{"formula": "Au5NiP", "sg": "P4/mmm", "xc": "DFT (PBEsol)", "c33 [GPa]": 163.0, "c44 [GPa]": 33.82, "Hill-averaged Poisson ratio": 0.409, "longitudinal wave velocity of the polycrystalline aggregate [km s⁻¹]": 3.468}
{"formula": "Ta2CoNiSi2", "sg": "R-3m", "xc": "DFT (PBEsol)", "c33 [GPa]": 283.5, "c44 [GPa]": 72.78, "Hill-averaged Poisson ratio": 0.342, "longitudinal wave velocity of the polycrystalline aggregate [km s⁻¹]": 5.330, "transverse wave speed c_T in a polycrystalline solid [km s⁻¹]": 2.615, "elastic Debye temperature θ_D [K]": 354.0}